Calculated properties

r2SCAN predicts that zirconium in Fm3̄m has a magnetic moment of 0.00 μB per atom. r2SCAN gives the (11-20) surface of HfTa2As2Se in P-6m2 a surface energy of 1.53 J/m². HSE06 gives Cs(OF₂)(PF₆) in P2₁/m a theoretical band gap of 6.17 eV. Boltzmann equation in r²SCAN predicts that Ca₅Pb₃Zr₈O₂₄ in Pmc2₁ has a share of the lattice thermal conductivity that is tunnelling between modes in r2SCAN at 300 K of 64 %, a mean width of the phonons, as a share of their frequency, in r2SCAN at 300 K of 5.5 % and a mean lattice thermal conductivity at 300 K by the Boltzmann equation in r2SCAN of 1.35 W/(m K). r²SCAN+DMFT at 600 K with no U on the anions and a fixed double counting gives MgFe₂AlN₄ in I4̄ (double counting: fixed, bands: r2scan, kelvin: 600, wavelength: 5000) a paramagnet's gap in DMFT's optics of 0.0 eV, a reflectance at 5000 nm by DMFT of 78 %, an absorption coefficient at 5000 nm by DMFT of 19.0 per μm, a weight of the conductivity under 0.5 eV by DMFT, as a share of the bands' of 94 %, a solar absorptance of a flat surface by DMFT of 51 % and a daylight transmittance of a metal's 10 nm film by DMFT of 53 %. r²SCAN+rVV10 predicts that Ga₅As₅H₅IBr₄ in Pmn2₁ has a theoretical Kane energy of the transition across the least direct gap of 5.70 eV. r2SCAN predicts that the (110) surface of Sr6La2Al4O15 in C2 has a surface energy of 1.13 J/m². full matrix elements in PBEsol, on HSE06's bands gives zinc-blende cadmium telluride a hole mobility from full matrix elements of 110 cm²/(V s). r²SCAN, Reuss's bound at 300 K predicts that V3Cr3Al2 in Ia-3d has a Reuss bulk modulus at 300 K by r2SCAN of 96.6 GPa. phonons at Γ and the response to a field (r²SCAN) gives Cu₄TiTeSe₃ in R3m (temperature: 300, bands: hse06, carriers: electrons, doping: 19) a static permittivity, as AMSET was given it of 11.1 and a polar phonon's effective energy of 24 meV. r2SCAN gives AgGaAl in P3m1 a magnetic moment of 0.00 μB per atom. r2SCAN gives the (110) surface of diamond cubic Si in Fd-3m a surface energy of 1.73 J/m². As measured, it has a surface energy of 1.81 J/m² (single crystal, (110) face, double cantilever beam). Boltzmann equation in r²SCAN predicts that Sc2S3 in P63/m (temperature: 300) has a mean width of the phonons, as a share of their frequency, in r2SCAN at 300 K of 1.6 % and a share of the lattice thermal conductivity that is tunnelling between modes at 300 K by the Boltzmann equation in r2SCAN of 11.18 %. an optimally tuned hybrid with spin-orbit coupling predicts that MoSb₂O₆ in P1̄ has a theoretical band gap of 2.62 eV. r2SCAN predicts that MnCoZn₂ in Immm has a formation energy of -0.14 eV per atom. r²SCAN+U predicts that CaThV₂O₈ in C2/c has a bulk modulus of 111 GPa.